{"compound": "CsSb", "space_group": "Cmcm", "system": "(150) surface", "method": "r²SCAN+rVV10", "work function [eV]": 2.23}
{"compound": "Ir11AgSn10Te2", "space_group": "P-3m1", "method": "r2SCAN meta-GGA", "mean surface energy of the equilibrium shape [J/m²]": 0.81, "share of the equilibrium shape on its main form of face [%]": 53, "flatness of the equilibrium shape": 2.07, "elongation of the equilibrium shape": 1, "sphericity of the equilibrium shape": 0.78, "formation energy of a 5 nm particle [eV per atom]": -0.057}
{"compound": "barium cyanate", "space_group": "R-3c", "method": "GW (G0W0@r²SCAN)", "calculated band gap [eV]": 7.21}
{"compound": "CuF14In2Sb", "space_group": "P-1", "method": "HSE06+D3", "net magnetic moment [μB/atom]": 0.00}
{"compound": "GaHfSe3", "space_group": "R-3", "method": "r²SCAN+rVV10", "bulk modulus [GPa]": 36}
{"compound": "Cu6GaGe", "space_group": "P4/mmm", "method": "r2SCAN meta-GGA", "net magnetic moment [μB/atom]": 0.00}
{"compound": "Ca2SnTe3", "space_group": "I4/mmm", "system": "element: Ca", "method": "r2SCAN meta-GGA", "mean screening shift of Ca 2p3/2 [eV]": 1.02}
{"compound": "Nd4O5Se", "space_group": "P-3m1", "system": "(01-12) surface", "method": "r2SCAN meta-GGA", "remark": "on (01−12), C next to Nd, H to O", "energy of CH4's fragments side by side in r2SCAN [eV]": 0.39}
{"compound": "Pd3PtGa2Al3", "space_group": "R3m", "method": "r2SCAN meta-GGA", "net magnetic moment [μB/atom]": 0.00}
{"compound": "NaYMgWO6", "space_group": "P21", "method": "r²SCAN+U", "bulk modulus [GPa]": 141}
{"compound": "Pr2Tm3Ru2", "space_group": "C2/c", "method": "r2SCAN meta-GGA", "remark": "4f moments left out", "net magnetic moment [μB/atom]": 0.00}
{"compound": "Ba9Ni4O27Sn5", "space_group": "Cm", "method": "HSE06 hybrid DFT", "calculated least direct gap [eV]": 3.37, "calculated band gap with spin-orbit coupling [eV]": 3.30}